| Compound | Space group | Case | Functional | Remark | Result |
|---|---|---|---|---|---|
| beta-Si3N4 | P63/m | B on Si's site next to C on N's site, on the N site with 3 Si neighbours at a mean 1.73 Å, net spin 1 μB at charge +1 and 0 μB at charge 0 | DD-r²SCAN | - | mass-weighted structural difference ΔQ = (Σ m_i ΔR_i²)^½ between charge states +1 and 0 2.98 amu^½ Å; largest single-atom relaxation between charge states +1 and 0 0.58 Å |
| gaseous NbO(NH2)3 | - | name: triamidooxoniobium | binary-encounter-Bethe (BEB) theory on G0W0 levels//ωB97X-D3(BJ) | not checked against measurements; a structure keeps a stray imaginary mode | k_iz (Maxwellian, T_e = 2 eV) 4.6e-16 m³/s; k_iz (Maxwellian, T_e = 3 eV) 3.5e-15 m³/s; k_iz (Maxwellian, T_e = 5 eV) 2.2e-14 m³/s; k_iz (Maxwellian, T_e = 10 eV) 1.1e-13 m³/s |
| niobium disilicide | P6₂22, No. 180 | Re_Nb defect | r2SCAN | - | Bader charge on Re -0.53 e; local magnetic moment on Re 0 Bohr magnetons; defect relaxation volume -6.0 Å3; shortest rhenium-silicon distance 2.58 Å; shortest rhenium-niobium distance 3.26 Å |
| initially bare GaAs(110), after adsorbing 0.7 HCl per nm² | - | 1.35 nm² cell | r²SCAN+rVV10 | from a provisional projection | initial-state average ICOHP of the back bonds to As left unbroken, for surface Ga that gains 1 added Cl neighbors -5.45 eV; ⟨ICOHP⟩ of intact Ga–As backbonds, after modification, surface Ga with 1 added Cl -4.81 eV |
| the gas-phase dissociative ionization e⁻ + SeMePh → SePh + CH3⁺ + 2 e⁻ | - | - | PBE0-D3(BJ)//ωB97X-D3(BJ) | not checked against measurements | thermochemical reaction threshold ΔE(0 K) 12.46 eV |
| zirconium disilicide | Cmcm, No. 63 | C49 structure, axes c < a < b, in shear on (010) along [100], other stresses relaxed | r2SCAN | - | strain energy at 1.4% shear strain 1.2 meV/atom; strain energy at 3.5% shear strain 7.4 meV/atom; strain energy at 7% shear strain 29.0 meV/atom; strain energy at 10.5% shear strain 63.4 meV/atom; strain energy at 14% shear strain 108.5 meV/atom; strain energy at 17.5% shear strain 162.0 meV/atom |
| IrO(EtCp) adsorbed on Ir(100) | - | - | r²SCAN+rVV10//rev-vdW-DF2 | the same calculation in rev-vdW-DF2 missed its lab check; an adsorbate's ring lies on the surface, and has nearly left its metal | reaction energy to form it from solid iridium and gaseous CH₄, H₂O and H₂ 6.12 eV |
| Co/Ta(110) (single adatom, 1.5% biaxial tensile strain) | - | - | transition-state theory on RPBE with r²SCAN+rVV10's prefactor | not checked against measurements; functionals disagree on its spin | hop frequency per pathway in the easiest direction at 25 °C 2800 s⁻¹; hop frequency per pathway in the easiest direction at 100 °C 180000 s⁻¹; hop frequency per pathway in the easiest direction at 250 °C 2e+07 s⁻¹; hop frequency per pathway in the easiest direction at 400 °C 2.7e+08 s⁻¹ |
| reaction Ru(PhEt)(chd)* → Ru(chd)* + PhEt* on Ru(0001) precovered with 7.5 O per nm² | - | 1.59 nm² cell, PhEt: ethylbenzene, chd: 1,3-cyclohexadiene | rev-vdW-DF2 | this method missed its lab check on clean surfaces' barriers | E_a from the adsorbed reactant 1.65 eV |
| diamond cubic Si | Fd-3m | Au on Si's site next to Ge on Si's site, charge 0, spin 3/2, about C3v symmetry, nucleus: Si with 3 Si at 2.35 Å and 1 Ge at 2.38 Å, 3.96 Å from the atom with the most spin, mean of 3 alike | HSE06 | the ground state is unsure | Voronoi spin population of the atom 0.044 electrons; integrated s spin density inside the atomic PAW sphere 0.001 electrons; N_p↑ − N_p↓ in the atom's PAW sphere 0.012 electrons; atomic d spin population ρ_d (PAW sphere) 0.004 electrons |
| NbAs | I41md | free-standing 0.69 nm thick (100) film, 4 atomic layers, with 2.4 F atoms/nm² adsorbed in an ordered layer on the top face, 300 K, current along [001] | PBEsol + non-self-consistent spin-orbit coupling on rescaled r²SCAN geometries | not checked against measurements; a slightly lower magnetic state may exist; for the clean film: a slightly lower magnetic state may exist | ballistic conductance relative to the clean film along the same crystal direction 0.943 |
| H loss from adsorbed CHC to give C2* and H* on Al/Rh-terminated RhAl(110) with 15.8 atoms/nm² of predeposited Al | - | 1.01 nm² cell | harmonic transition-state theory on optB88-vdW//rev-vdW-DF2 | the same calculation in rev-vdW-DF2 missed its lab check on clean surfaces' barriers; the surface itself rearranges | log10 of the backward rate constant in site⁻¹ s⁻¹ at 300 °C and unit coverages 4.3 |
| a-InGaZnO (In:Ga:Zn = 1:2:1) | - | O atom (neighbours Ga at 1.79 Å (which has 3 O), Ga at 1.87 Å (4 O), Zn at 2.01 Å (4 O); 3.62 Å from the defect) at an O vacancy (charge +2; the missing O was bonded to 1 In, 1 Ga and 1 Zn; nearest metals In at 2.1 Å, Zn at 2.3 Å, Ga at 2.6 Å, Ga at 3.7 Å and Ga at 3.9 Å) | LAK with a full core hole on r²SCAN geometries | such values missed their lab check; a learned potential made the glass | O K-edge onset energy relative to that of the same atom in the defect-free cell -0.58 eV; centre-of-gravity shift of the O K-edge absorption spectrum with respect to the same atom in the defect-free cell -0.28 eV |
| initially bare Ag(111), after adsorbing 3.5 N per nm² | - | reaction 1/2 N2(g) → N(surface), 0.86 nm² cell | RPBE//r²SCAN+rVV10 | r2SCAN+rVV10 missed its lab check; a rebuilt layer, which a real surface needn't reach | avg. reaction energy, zero to current coverage 3.22 eV; average reaction energy from 1.2 per nm² to this coverage 3.17 eV |
| adsorbate-free Rh (111) facet | - | O atom (bonded to 3 Rh of the surface) of the adsorbed product of the step OMe* → O* + CH3* (earlier: OMe is adsorbed alone), coverage 1.01 per nm² | r²SCAN ΔSCF on r²SCAN+rVV10 geometries | the product may have lower forms | O 1s core-level binding energy relative to E_F (calibrated against one experimental peak) 529.75 eV |
| trimolybdenum silicide | Pm3̄n, No. 223 | self-supporting film (orientation (100), thickness 1.16 nm), 9 atomic layers, both faces Mo/Si-terminated | r2SCAN | not checked against measurements | energy per atom relative to the bulk crystal at 0 K (excess atoms referenced to diamond-structure Si) 0.372 eV atom⁻¹; 0 K surface excess energy per nominal area with a diamond-cubic silicon reservoir for off-stoichiometric atoms 2.37 J/m2 |
| 4H-SiC | P63mc | Mg on Si's site next to Si on C's site, 4H polytype, charge +3, spin 1/2, on the quasi-cubic site of C and the quasi-cubic site of Si, about Cs symmetry, nucleus: Mg with 3 C at 2.15 to 2.52 Å and 3 Si at 2.37 to 2.39 Å, part of the defect, 2.37 Å from the atom with the most spin | DD-PBE0 on HSE06 geometries | - | Voronoi spin population of the atom 0.132 electrons |
| diffusion of the pair of substitutional S and a vacancy on Al sites along the Σ3 (111)[11̄0] symmetric tilt grain boundary in CsCl-type RuAl | - | - | RPBE | not checked against measurements; the defect's lowest form includes an antisite, and might come apart; not relaxed in its magnetic state | segregation energy referenced to the identical defect in bulk RuAl (negative values favor segregation) -1.55 eV |
| HF₂⁻ attack on a Ga(OH)₂(H₂O)-OGa(OH)₂(H₂O) cluster representing Ga₂O₃ with Ga–O bond rupture in aqueous medium | - | 3 further explicit waters, etchant at 1 mol/L, a path on which the metal first binds the new group | ωB97M-V/C-PCM//B3LYP-D4 | this method missed its lab check; includes the metal's uptake of water; the metal may hold too few waters; forms with a further bridge, which can be much lower, were left out | ΔG(separated reactants → reactant complex) at 25 °C -12.1 kJ mol⁻¹; Gibbs free energy of the first transition state (Ga-F bond formation) relative to the separated reactants at 25 °C -8.7 kJ mol⁻¹; Gibbs free energy at 25 °C of intermediate Int1 (after the metal binds a new ligand other than water, before bond cleavage) referenced to the infinitely separated reactants -32.4 kJ mol⁻¹ |
| gas-phase addition MoO2Br2 + SiCl(CH3)3 → MoO(Si(CH3)3(O))Br2Cl | - | - | transition-state theory with Eckart tunneling on PBE0-D3(BJ)//ωB97X-D3(BJ) | not checked against measurements; may be far slower at low pressure | log10 k at 100 °C (high-pressure limit, k in cm³ molecule⁻¹ s⁻¹) -27.4; log10 k at 200 °C (high-pressure limit, k in cm³ molecule⁻¹ s⁻¹) -24.9; log10 k at 300 °C (high-pressure limit, k in cm³ molecule⁻¹ s⁻¹) -23.3; log10 k at 400 °C (high-pressure limit, k in cm³ molecule⁻¹ s⁻¹) -22.1 |
| corundum (alumina) | - | Cr_Al defect, charge -2, spin 5/2, about C3 symmetry, nucleus: Cr with 3 O at 2.01 Å, part of the defect and with the most spin | r²SCAN on HSE06 geometries | not checked against measurements | ⁵³Cr quadrupolar coupling constant C_Q -34.9 MHz |
| tetragonal Mn-doped BaTiO₃ with the Mn_Ti–V_O pair sitting at its 180° (100) domain wall | - | with a and b clamped to SrTiO3, charge 0, defect at (0.5, 0.5, 0.5) and (0.5, 0.5, 0) of the non-polar parent's cell, one defect per 65 Å² of wall, wall moving held flat | HSE06 on r²SCAN+rVV10 geometries | not checked against measurements; the defect partly reverses its neighbours; may not be converged with the cell's length | migration barrier for the domain-wall step through the defect, easier direction 0.174 eV; barrier to the wall stepping through the defect in the less favourable direction 0.188 eV; highest overall energy barrier for domain-wall motion past the defect in the easier direction 0.477 eV; highest overall energy barrier for domain-wall motion past the defect in the harder direction 0.499 eV |
| tetragonal (P42/nmc) Hf0.5Zr0.5O2 with Sr on 3.12% of the cation sites and compensating vacancies on 1.56% of the O sites | - | clamped to the polar phase's (111) plane at +2% biaxial strain, in its own lowest orientation, one quasi-random Zr16Hf15SrO63 cell | HSE06 on r²SCAN+rVV10 geometries | the same calculation in r2SCAN+rVV10 missed its lab check; the tetragonal cell is distorted, and is tetragonal only on average | energy referenced to the polar Pca21 film 20.5 meV per formula unit |
| Al(CH₃CH(CH₂)CH₃)2Cp adsorbed on Al-terminated NiAl(100) | - | - | rev-vdW-DF2 | a bond is so stretched that an adsorbate may be little more than its pieces; an adsorbate's ring lies on the surface, and has nearly left its metal | d_min(Al_ads-Al_surf) 2.64 Å; shortest C-Al distance (adsorbate C, surface Al) 2.03 Å; longest Al-C bond length in the adsorbate 2.01 Å; longest C-C bond length in the adsorbate 1.56 Å; Al–H bond distance in the adsorbate 1.99 Å |